First-principles data

According to HSE, the (1 1 0) facet of Fe2Ir in #12 (5.3-Å-thick slab) has a near-Fermi-level density of states (DOS, window half-width ≈ 0.2 eV) of 0.321 states/eV per atom, a DOS spin polarization near E_F of -6.87 % and a highest spin moment of any atom of 3.448 μ_B. At the OFR2 level, the (10-10) facet of V2W in #194 (12.7-Å-thick slab) (remark: doubtful: it includes the strain energy of another functional's geometry) shows a surface energy σ of 3.12 J/m^2. According to r²SCAN, Sc2Te3 in #12 has an a of 7.173 Å, a lattice constant b of 12.42 Å and a unit cell dimension c of 7.213 Å. According to SevenNet-l3i5 (machine-learned potential), the point defect Cr_V in VMo7 in #123 (substitution level 1/4) has a substitution energy E_sub of 0.26 eV. At the r2SCAN+SOC level, the (1 1 0) facet of CaMgLaAg in #99 (8.0-Å-thick slab) shows an E_vac − E_F of 3.04 eV. According to MVS, the (101) surface of Hf4SiP in P4/mcc (10.1 Å film) has a calculated electronic band gap of 0.00 eV. At the HSE level, HfTi2SiC4 in P3m1 shows a volume per atom of 12.9 Å^3/atom. According to PET-OMAD-S (machine-learned potential), ordered Sn0.5Ge3.5C in #119 has a shear modulus (VRH average) of 37.32 GPa, a Young's modulus (Voigt–Reuss–Hill average) of 97.92 GPa, an elastic stiffness c11 of 126.5 GPa, an elastic stiffness c12 of 65.60 GPa, an elastic stiffness c13 of 65.80 GPa and an elastic stiffness c33 of 134.3 GPa.